Calculated properties

tetragonal cobalt indium nitride Co₆InN₃ [P4/nmm, no. 129] was studied in r²SCAN (remark: the magnetic order is undecided), where its largest atom-resolved magnetic moment equals 2.10 μ_B, its magnetization equals 0.76 T, its Fermi-level spin polarization magnitude equals 52 % and its energy advantage of parallel spin alignment over the best alternative arrangement equals 0.0 meV per magnetic atom. Within r2SCAN+rVV10, triclinic Ag₂CuO(SeO₃) [P-1, no. 2] is found to have a largest atom-resolved magnetic moment of 0.58 μ_B, a magnetization of 0.00 T and an energy advantage of parallel spin alignment over the best alternative arrangement of -52 meV per magnetic atom. Within r²SCAN, Na2Fe2Ru2O9 [P-3c1] is found to have a largest atom-resolved magnetic moment of 3.66 μ_B, a magnetization of 0.00 T and an energy advantage of parallel spin alignment over the best alternative arrangement of -333 meV per magnetic atom. hexagonal barium nickel arsenide Ba₂NiAs₂ [P6₃/mmc, no. 194] was studied in r²SCAN, where its largest atom-resolved magnetic moment equals 0.49 μ_B, its magnetization equals 0.11 T, its Fermi-level spin polarization magnitude equals 56 % and its energy advantage of parallel spin alignment over the best alternative arrangement equals 13 meV per magnetic atom. trigonal copper scandium oxide CuSc₃O₆ [P-31m, no. 162] was studied in r²SCAN, where its largest atom-resolved magnetic moment equals 0.95 μ_B, its magnetization equals 0.00 T and its energy advantage of parallel spin alignment over the best alternative arrangement equals -3 meV per magnetic atom. Within r²SCAN, rhombohedral intermetallic ScTi₄Mn₂ [R-3m, no. 166] is found to have a largest atom-resolved magnetic moment of 3.46 μ_B, a magnetization of 0.00 T, a Fermi-level spin polarization magnitude of 0.00 % and an energy advantage of parallel spin alignment over the best alternative arrangement of -30 meV per magnetic atom. monoclinic tin vanadium oxide Sn₂VO₆ [P2₁/c, no. 14] was studied in r2SCAN+U+rVV10 (remark: the magnetic order is undecided), where its largest atom-resolved magnetic moment equals 0.84 μ_B, its magnetization equals 0.12 T and its energy advantage of parallel spin alignment over the best alternative arrangement equals 0.0 meV per magnetic atom. triclinic manganese tungsten oxide Mn₂WO₇ [P-1, no. 2] was studied in r2SCAN+U+rVV10 (remark: the magnetic order is undecided), where its largest atom-resolved magnetic moment equals 2.54 μ_B, its magnetization equals 0.09 T and its energy advantage of parallel spin alignment over the best alternative arrangement equals -16 meV per magnetic atom. Within r²SCAN, trigonal intermetallic Ni₈Pt [P-3m1, no. 164] is found to have a largest atom-resolved magnetic moment of 0.89 μ_B, a magnetization of 0.72 T, a Fermi-level spin polarization magnitude of 73 % and an energy advantage of parallel spin alignment over the best alternative arrangement of 6 meV per magnetic atom. triclinic yttrium nickel oxide Y₂Ni₂O₅ [P-1, no. 2] was studied in r2SCAN+U, where its largest atom-resolved magnetic moment equals 1.67 μ_B, its magnetization equals 0.00 T and its energy advantage of parallel spin alignment over the best alternative arrangement equals -92 meV per magnetic atom. tetragonal BeMn₂TeF₄ [P-4, no. 81] was studied in r2SCAN+U, where its largest atom-resolved magnetic moment equals 4.03 μ_B, its magnetization equals 0.00 T and its energy advantage of parallel spin alignment over the best alternative arrangement equals -10 meV per magnetic atom. Li7Mn4Te8 [P3m1] was studied in r²SCAN (remark: the magnetic order is undecided), where its largest atom-resolved magnetic moment equals 4.50 μ_B, its magnetization equals 0.48 T, its Fermi-level spin polarization magnitude equals 100 % and its energy advantage of parallel spin alignment over the best alternative arrangement equals 2 meV per magnetic atom. monoclinic K₂VO(SO₄)₂ [Cc, no. 9] was studied in r2SCAN+U+rVV10 (remark: the magnetic order is undecided), where its largest atom-resolved magnetic moment equals 0.71 μ_B, its magnetization equals 0.06 T and its energy advantage of parallel spin alignment over the best alternative arrangement equals 0.0 meV per magnetic atom. Within HSE, trigonal Ba₂La₄Al₃Ti₂WO₁₈ [P-3, no. 147] is found to have a largest atom-resolved magnetic moment of 1.09 μ_B, a magnetization of 0.00 T and an energy advantage of parallel spin alignment over the best alternative arrangement of -111 meV per magnetic atom. Within r2SCAN+rVV10, monoclinic manganese zirconium nitride MnZr₃N₅ [P2₁/c, no. 14] is found to have a largest atom-resolved magnetic moment of 3.17 μ_B, a magnetization of 0.00 T and an energy advantage of parallel spin alignment over the best alternative arrangement of -29 meV per magnetic atom. monoclinic barium cobalt telluride BaCoTe₃ [P2₁/c, no. 14] was studied in r²SCAN (remark: the magnetic order is undecided), where its largest atom-resolved magnetic moment equals 1.39 μ_B, its magnetization equals 0.07 T, its Fermi-level spin polarization magnitude equals 97 % and its energy advantage of parallel spin alignment over the best alternative arrangement equals 0.0 meV per magnetic atom.